Calculated properties

- [Cu(Me-amd)]2 + HCOOH thermal ALD process for Cu on Cu(111), doses: 10 Pa for 2 s then 100 Pa for 10 s, with 5 s purges, Me-amd: N,N'-dimethylacetamidinate: a mean-field microkinetic model on rev-vdW-DF2 (worse than guessing on published processes) (remark: this model missed its lab check; the precursor already loosens a ligand as it lands; the model has no sink for the precursor's carbon, so any that stays limits growth) low-temperature edge of the ALD window for temperatures scanned from 50 to 400 °C 50 °C
- TiSi2 thermal ALD using TiF4 as the first precursor and SiH4 as the second, on the Si/Ti-terminated C54-TiSi2(131) substrate (a < b < c), doses: 10 Pa for 2 s then 100 Pa for 10 s, with 5 s purges: a mean-field microkinetic model on optB88-vdW//rev-vdW-DF2 (worse than guessing on published processes) (remark: this model missed its lab check; some by-products' volatility is assumed; saturation is unsure, as dense layers rebuild the surface; near this end, the outcome rests on a by-product's vapour pressure, which is very unsure) low-temperature edge of the ALD window for temperatures scanned from 50 to 400 °C 400 °C, upper edge of the ALD window within the scanned range of 50 to 400 °C 400 °C
- ALD cycle of NiCp(NO) then O3 depositing Ni thermally on Ni(111), doses: 10 Pa for 2 s then 100 Pa for 10 s, with 5 s purges: a mean-field microkinetic model on r2SCAN+rVV10//rev-vdW-DF2 (worse than guessing on published processes) (remark: this model missed its lab check; the growth of metal is probably false, as such processes give oxides; the model has no sink for the precursor's carbon, so any that stays limits growth; saturation is unsure, as dense layers rebuild the surface) low-temperature edge of the ALD window for temperatures scanned from 50 to 400 °C 375 °C
- thermal ABC-type ALD process CoCp2/O2/NH3 for Co on the Co(0001) surface, doses: 10 Pa for 2 s then 100 Pa for 10 s then 100 Pa for 10 s, with 5 s purges: a mean-field microkinetic model on rev-vdW-DF2 (worse than guessing on published processes) (remark: this model missed its lab check; may miss an oxide, with no Hubbard U; the model has no sink for the precursor's carbon, so any that stays limits growth; the precursor may go on decomposing, so the real window may end far lower; the film may be impure) low-temperature edge of the ALD window for temperatures scanned from 50 to 400 °C 275 °C